| compound | space group | case | method | remark | result |
|---|---|---|---|---|---|
| α-Al2O3 | R-3c | v_O–C_O pair, net spin 0 μB at charge 0 and 1 μB at charge -1 | DD-r2SCAN | a lower electronic state was found; such values missed their lab check | structural relaxation energy of the q = 0 state from the atomic positions of the q = -1 state 1.45 eV; mean number of phonons emitted (Huang–Rhys factor) on relaxing in charge state 0 from the charge -1 geometry 26; effective phonon energy at charge 0, 0/-1 configuration coordinate 48 meV; structural relaxation energy of the q = -1 state from the atomic positions of the q = 0 state 1.51 eV; mean number of phonons emitted (Huang–Rhys factor) on relaxing in charge state -1 from the charge 0 geometry 27; effective phonon energy at charge -1, 0/-1 configuration coordinate 47 meV |
| 6-layer WSe2 with the layer registry AbA/BcB/CaC/BcB/CaC/AbA | - | sites lettered from the bottom, anions in capitals | r2SCAN+rVV10 | - | perpendicular separation of neighbouring atomic planes across the gap between layers 1 and 2 from the bottom 3.275 Å; perpendicular separation of neighbouring atomic planes across the gap between layers 2 and 3 from the bottom 3.266 Å; perpendicular separation of neighbouring atomic planes across the gap between layers 3 and 4 from the bottom 3.266 Å; perpendicular separation of neighbouring atomic planes across the gap between layers 4 and 5 from the bottom 3.267 Å; perpendicular separation of neighbouring atomic planes across the gap between layers 5 and 6 from the bottom 3.275 Å |